Calculated properties

| Compound | Space group | Case | Method | Remark | Result |
|---|---|---|---|---|---|
| cluster of 5 Ir atoms on the bare RuAl(110) surface | - | lowest total energy among the structures sampled, no cluster-surface reaction | r2SCAN+rVV10 | this method missed its lab check; a larger cell may hold a lower, longer shape; the program warned about an electronic state; the slab's magnetism may be an artefact | binding energy per atom against isolated adatoms (positive if bound) 0.65 eV; energy to detach one atom as an isolated adatom 1.05 eV; energy per atom relative to the bulk metal 0.86 eV; binding energy per atom against free atoms (positive if bound) 6.71 eV; energy to split into adsorbed clusters of 3 and 2 atoms 1.00 eV |
| amorphous InGaZnO4 | - | O atom (bonded to 1 In and 2 Ga; 3.57 Å from the defect) at an O vacancy holding two H (charge +2; as one H on metal and a hydroxyl; the missing O was bonded to 2 In and 1 Ga; nearest metals Ga at 1.8 Å, In at 2.1 Å, In at 3.0 Å, Ga at 3.7 Å and Ga at 3.7 Å) | r²SCAN | not checked against measurements; a learned potential made the glass; without the cell's charged background, about 0.2 eV higher per unit of positive charge; with the core hole its sign may differ | initial-state O 1s binding-energy shift (relative to its element's mean in the defect-free film) 0.11 eV; initial-state O 1s binding-energy shift (relative to the same atom without the defect) 0.34 eV |
| non-crystalline In–Ga–Zn oxide with [In]:[Ga]:[Zn] = 1:3:2 | - | O atom (of a hydroxyl; neighbours Zn at 2.04 Å (which has 4 O), In at 2.13 Å (5 O), Zn at 2.36 Å (5 O); H at 0.971 Å; 0.97 Å from the defect) at interstitial H (charge +1; as a hydroxyl; nearest metals Zn at 2.4 Å, Zn at 2.5 Å, In at 2.6 Å, Zn at 2.7 Å and Zn at 3.0 Å), 1 eV broadening applied, energy calibrant: measured ZnO peak | r2SCAN with half a core hole | such values missed their lab check; a learned potential made the glass | onset of the O K-edge absorption (where the cross-section reaches 0.25 Mb) 533.23 eV; centroid of the O K-edge absorption (over 528 to 548 eV) 539.77 eV; peak energy of the O K-edge absorption (1st of 3 peaks) 537.7 eV; peak energy of the O K-edge absorption (2nd of 3 peaks) 540.4 eV; peak energy of the O K-edge absorption (3rd of 3 peaks) 546.7 eV |
| Ag adatom on Co(0001) | - | - | transition-state theory on r2SCAN+rVV10 with RPBE's prefactor | this method missed its lab check on barriers; only a scale, as the barrier is under 3 kT | rate per path of hopping in the easiest direction (25 °C) 2e+11 s⁻¹; rate per path of hopping in the easiest direction (100 °C) 2.7e+11 s⁻¹; rate per path of hopping in the easiest direction (250 °C) 3.9e+11 s⁻¹; rate per path of hopping in the easiest direction (400 °C) 4.7e+11 s⁻¹ |
| amorphous SiO2 surface with Si-CH3 species at an areal density of 4.1 nm⁻² | - | C atom (in C11H20O2; bonded to O and 2 C, and to C of the surface) of reacted 2,2,6,6-tetramethyl-3,5-heptanedione (enol) (turned into C12H23O2 (with CH3 from the slab, on Si)), at a coverage of 0.34/nm² | PBEsol ΔSCF on r2SCAN+rVV10 geometries | its lab check passed, but had no case like this; one small patch, and a learned potential made the glass; other products may be lower | core-level C 1s binding energy (from the vacuum level of the adsorbate-free surface, calibrated to one measured line) 291.60 eV |
| beta-trisilicon tetranitride | - | S substitutional on N, lowest formation energy configuration for each q | DD-r2SCAN | not checked against measurements | lowest principal value of the elastic dipole (positive if it expands the crystal) (charge -3, Fermi level at the valence band top) -9.9 eV; middle principal value of the elastic dipole (positive if it expands the crystal) (charge -3, Fermi level at the valence band top) -0.1 eV; highest principal value of the elastic dipole (positive if it expands the crystal) (charge -3, Fermi level at the valence band top) 24.6 eV |
| bulk ZnO (P63mc) in which yttrium occupies 2.78% of the zinc positions (impurity density 1.2×10²¹ cm⁻³) | - | periodically doped with neutral impurities, r2SCAN cell parameters from before doping, excluding SOC | LAK on r2SCAN geometries | not checked against measurements | Fermi level above the conduction band edge (undoped host with as many electrons in rigid bands) 1.181 eV; density of states at the Fermi level (undoped host with as many electrons in rigid bands) 2e+21 per eV per cm³ |
| gas-phase dissociative ionization e⁻ + SiHMe(OEt)2 → SiMe(OEt)2⁺ + H + 2 e⁻ | - | - | r2SCAN-D4//ωB97X-D3(BJ) | not checked against measurements | thermochemical threshold energy at 0 K 9.70 eV |
| niobium gallium carbide MAX phase | - | structure optimized with r2SCAN | r2SCAN + spin-orbit coupling | - | ballistic conductance per area (across the (0001) plane) 0.352 ×10¹⁵ S/m²; ballistic conductance per area (across the (10-10) plane) 0.633 ×10¹⁵ S/m²; ballistic conductance per area (across the (11-20) plane) 0.632 ×10¹⁵ S/m²; ballistic conductance per area (across the (10-11) plane) 0.629 ×10¹⁵ S/m² |
| polar orthorhombic (Pca21) Hf0.5Zr0.5O2 with La on 3.12% of the cation sites, Sc on 3.12% of the cation sites and compensating vacancies on 1.56% of the O sites | - | stress-free, one quasi-random Hf15Zr15LaScO63 cell, lowest unconstrained path found for polarization reversal in 32 formula units | HSE06 on r2SCAN+rVV10 geometries | not checked against measurements | switching barrier 33.8 meV per formula unit |
| diamond cubic elemental silicon | - | substitutional Fe atom, charge state -1, 1 unpaired electron, free-carrier scattering neglected, defect concentration 1 × 10²⁰ cm⁻³ | r2SCAN + T-matrix and Boltzmann transport | this method missed its lab check on dopants that give free carriers; leaves out scattering by the defect's spin or reorientation; rough, as its electronic state depends on the k-points | mean phonon-defect scattering rate (1 THz) 45 ns⁻¹; mean phonon-defect scattering rate (1.5 THz) 1100 ns⁻¹; mean phonon-defect scattering rate (2 THz) 120 ns⁻¹; mean phonon-defect scattering rate (3 THz) 74 ns⁻¹; mean phonon-defect scattering rate (4 THz) 130 ns⁻¹; mean phonon-defect scattering rate (6 THz) 110 ns⁻¹ |
| the reaction Ru(tmm)(CO)3* → Ru(CH2C(CH)CH2)(CO)3* + H* on Ru(10-15) | - | tmm: trimethylenemethane | harmonic transition-state theory on optB88-vdW//rev-vdW-DF2 | the same calculation in rev-vdW-DF2 missed its lab check on barriers; it probably has a faster way to split | log10 of the forward rate constant in s⁻¹ (200 °C) 6.2; log10 of the forward rate constant in s⁻¹ (300 °C) 7.5; log10 of the forward rate constant in s⁻¹ (400 °C) 8.5; log10 of the backward rate constant in s⁻¹ (300 °C, per site at unit coverages) 0.6; log10 of the reaction probability per collision from the gas (300 °C) 0.0 |
| LiPdIn2 | Fm-3m | - | PBEsol | not checked against measurements | product ρλ of resistivity and mean free path (constant mean free path) 12.1 ×10⁻¹⁶ Ω m² |
| addition channel of the gas-phase RuOF4 + NH3 reaction leading to Ru(NH2)(OH)F4 | - | - | PW6B95-D3(BJ)//ωB97X-D3(BJ) | not checked against measurements; spin-contaminated | activation enthalpy at 298 K (from separated reactants, triplet path) 91.9 kJ/mol |
| Fe on W's site in free-standing monolayer 2H-WS2 | - | - | HSE06 | such sites, shapes and spins missed their lab check | distance from the Fe atom to its nearest neighbour, S (charge +1) 2.32 Å; Bader charge of the Fe atom (charge +1) 0.96 e; distance from the Fe atom to its nearest neighbour, S (charge 0) 2.43 Å; Bader charge of the Fe atom (charge 0) 1.12 e; net spin moment (charge -1) 3 μB; distance from the Fe atom to its nearest neighbour, S (charge -1) 2.43 Å |
| Ti(0001) with 7.6 F per nm² on its terrace | - | etch step *TiF + *F → TiF2(g) (the Ti is an adatom, and takes F from the terrace), 1.19 nm² cell | r2SCAN+rVV10 | not checked against measurements; its electronic state is in doubt; r2SCAN+rVV10's magnetism here may be an artefact; the open-shell product is less sure | desorption energy of the gaseous product 3.90 eV; desorption energy of the gaseous product (from its lowest adsorbed form found) 4.11 eV |
| aluminium nitride | P63mc | (0001) I2 intrinsic stacking fault, at a hole carrier density n_h of 2×10^20 cm^-3 | r²SCAN | - | expansion normal to the fault 0.07 Å |
| splitting of a free HfCl2Br2 molecule into neutral HfClBr2 and Cl fragments | - | - | ωB97M-V//ωB97X-D3(BJ) | not checked against measurements | bond dissociation energy at 0 K 5.21 eV |
| F-loss channel giving CF3CFCHCH2⁻ in DEA to gaseous C2F5CH=CH2 | - | parent molecule: 3,3,4,4,4-pentafluoro-1-butene | r2SCAN-D4//ωB97X-D3(BJ) | not checked against measurements | thermochemical threshold energy at 0 K 2.79 eV |
| Si(OH)3-N(SiH3)2 + HCl reaction in water (Si–N bond breaking, silicon nitride cluster model) | - | explicit solvation by 3 extra waters, 1 molar etchant in preassociated form, direct channel, not via an adduct | r2SCAN-D4/SMD//B3LYP-D4 | this method missed its lab check; the change with temperature is unreliable; ωB97M-V's Si-N barriers are far below those from measured etch rates | log10 of the Eyring rate per bond in s⁻¹ (80 °C, 1 mol/L of preassociated etchant) 2.0 |
| Ni/Si-terminated NiSi(010) with one Si atom 3.3 Å below the surface replaced by As | - | lattice parameters b < a < c | rev-vdW-DF2 | - | height of As above the clean surface's top atoms -3.27 Å; displacement of As from the lattice site 0.04 Å; distance from As to the nearest Ni 2.31 Å; distance from As to the nearest Si 2.74 Å; Bader charge of As -0.04 e; largest displacement of a host atom 0.11 Å |
| freestanding (111)-oriented ZrO2 thin film 5 cation layers thick, cut from the ferroelectric orthorhombic Pca2_1 phase | - | polar axis along c, 1 O per surface replaced by 2 F each, per 46 Å² cell | r2SCAN+rVV10 | not checked against measurements; it may have no barrier to the lower form; only metastable | vacuum level at the polarization's positive face minus that at its negative face -1.26 eV; change in ionisation energy from the bare film (from the bulk band edge, mean of both faces) 0.69 eV |
| bare (100)-oriented germanium surface with asymmetric dimers in a primitive (2×2) pattern | - | Cl atom (bonded to Ge of the surface) of reacted SiCl4 (split into Cl3Si (on Ge) and Cl (on Ge)), at a coverage of 0.78/nm² | HSE06 ΔSCF on r2SCAN+rVV10 geometries | its lab check passed, but had no case like this; other products may be lower | core-level Cl 2p3/2 binding energy (from the vacuum level of the adsorbate-free surface, calibrated to one measured line) 203.03 eV |
| pristine W(110) | - | bis(cyclopentadienyl)cobalt adsorbed, surface cell area 1.13 nm² | transition-state theory on rev-vdW-DF2//r2SCAN+rVV10 | this method missed its lab check on desorption; the adsorbed molecule has a nearly broken bond | Arrhenius activation energy of molecular desorption (250 °C) 3.88 eV; log10 of the rate constant of molecular desorption in s⁻¹ (150 °C) -26.8; log10 of the rate constant of molecular desorption in s⁻¹ (250 °C) -17.9; log10 of the rate constant of molecular desorption in s⁻¹ (350 °C) -11.9; log10 of the rate constant of molecular desorption in s⁻¹ (450 °C) -7.6 |